1. monoclinic VTiP2Te6 (space group C2, no. 5): rVV10 mean density of states in a window of roughly ±0.2 eV centred on EF 0.482 states/eV per atom, spin polarization near the Fermi level 16.21 %, largest single-site spin moment (m_max) 1.884 μB
2. VHfO4, thin (110)-oriented layer, ~7 Å thick ({100} of the parent tetragonal lattice), outermost O replaced by Se: r2SCAN mean density of states in a window of roughly ±0.2 eV centred on EF 0.340 states/eV per atom, spin polarization near the Fermi level 79.30 %, largest single-site spin moment (m_max) 1.575 μB
3. rhombohedral PtTe (space group R-3m, no. 166), 2D slab, 1 layer thick: r2SCAN mean density of states in a window of roughly ±0.2 eV centred on EF 0.512 states/eV per atom
4. omega-phase Ti: RPBE mean density of states in a window of roughly ±0.2 eV centred on EF 0.982 states/eV per atom, ⟨vF⟩ 2.035 10⁵ m/s
5. (1 0 0)-oriented orthorhombic MoNb2N3 surface (space group Cmcm, no. 63), 13.1 Å thick film: r²SCAN+D3(BJ)-ATM mean density of states in a window of roughly ±0.2 eV centred on EF 0.429 states/eV per atom
6. orthorhombic SnGe3 (space group Pmn2_1, no. 31): PBEsol (remark: doubtful) mean density of states in a window of roughly ±0.2 eV centred on EF 0.060 states/eV per atom
7. Ti3AgS3 (space group P63/mmc), (0001) surface, 6.7 Å film: PBEsol mean density of states in a window of roughly ±0.2 eV centred on EF 1.077 states/eV per atom
8. (11-20)-oriented rhombohedral Ta2BP surface (space group R-3m, no. 166), 10.0 Å thick film: revPBE mean density of states in a window of roughly ±0.2 eV centred on EF 0.352 states/eV per atom
9. (0 1 0)-oriented orthorhombic MoNb surface (space group Cmmm, no. 65), 13.8 Å thick film: optB88-vdW mean density of states in a window of roughly ±0.2 eV centred on EF 0.809 states/eV per atom
10. CoSi, thin (110)-oriented layer, roughly 10 Å in thickness, outermost Co sites occupied by Ni: LDA mean density of states in a window of roughly ±0.2 eV centred on EF 0.779 states/eV per atom, spin polarization near the Fermi level -9.31 %, largest single-site spin moment (m_max) 0.126 μB
11. trigonal PdTe2 (space group P-3m1, no. 164): PBEsol mean density of states in a window of roughly ±0.2 eV centred on EF 0.492 states/eV per atom, ⟨vF⟩ 6.363 10⁵ m/s
12. MnP-type NiSi (space group Pnma): vdW-DF2 mean density of states in a window of roughly ±0.2 eV centred on EF 0.255 states/eV per atom
13. (1 1 0)-oriented beta1-ZnNi surface, 7.5 Å thick film: RPBE mean density of states in a window of roughly ±0.2 eV centred on EF 0.488 states/eV per atom
14. TiWNi4 (space group C2/m), (100) surface, 7.7 Å film: revPBE mean density of states in a window of roughly ±0.2 eV centred on EF 1.081 states/eV per atom
15. tetragonal In2BaSiGe (space group I4mm, no. 107): r2SCAN (remark: doubtful) mean density of states in a window of roughly ±0.2 eV centred on EF 0.322 states/eV per atom
16. (1 0 0)-oriented tetragonal MoAs2 surface (space group I4/mmm, no. 139), 5.0 Å thick film: PBEsol mean density of states in a window of roughly ±0.2 eV centred on EF 0.593 states/eV per atom
17. Nb (space group Im-3m), (110) surface, 7.0 Å film: WC mean density of states in a window of roughly ±0.2 eV centred on EF 1.395 states/eV per atom
18. TaMoAs2I2 (space group Cm), sheet, 1 layer: LDA (remark: doubtful) mean density of states in a window of roughly ±0.2 eV centred on EF 0.399 states/eV per atom
19. HfZrN2 (space group P4/mmm), (110) surface, 4.5 Å film: optB88-vdW mean density of states in a window of roughly ±0.2 eV centred on EF 0.503 states/eV per atom
20. PtCu4 (space group Immm), (001) surface, 19.5 Å film: PBE mean density of states in a window of roughly ±0.2 eV centred on EF 0.372 states/eV per atom
21. (0001)-oriented 4H-Ag surface (space group P6_3/mmc, no. 194), 16.3 Å thick film: rSCAN mean density of states in a window of roughly ±0.2 eV centred on EF 0.276 states/eV per atom
22. (0 1 0)-oriented orthorhombic WGeSi surface (space group Cmmm, no. 65), 4.0 Å thick film: r2SCAN mean density of states in a window of roughly ±0.2 eV centred on EF 0.948 states/eV per atom
23. TiGeSi, (001) film, about 9 Å thick (on the ordered crystal's own axes), with V for the outermost Ge: PBEsol mean density of states in a window of roughly ±0.2 eV centred on EF 0.951 states/eV per atom
24. PtNiSi (space group F-43m), (110) surface, 9.8 Å film: PBE mean density of states in a window of roughly ±0.2 eV centred on EF 0.443 states/eV per atom